Calculated properties

## Ga4SbPAs2 (Pm), 1/1 superlattice
DFT-PBEsol results
energy of formation: -0.24 eV/atom

## ScY2GaN4 (R-3m)
DFT-PBEsol results
energy of formation: -1.40 eV/atom

## Lu2Au2SnGe (P3m1), 1 + 1 superlattice
PET-OMAD-S (machine-learned potential) results
energy of formation: -0.77 eV/atom

## AlInGa2Sb4 (Pc), 2/2 superlattice
DFT-PBEsol results
energy of formation: -0.09 eV/atom